Simulation summary

According to r2SCAN+rVV10, pyridine adsorbed on bare bixbyite In2O3(111) (coverage 0.56 per nm², intact) has a shortest bond from adsorbate N to surface In of 2.41 Å and a largest change in C-N bond length on adsorption of 0.012 Å.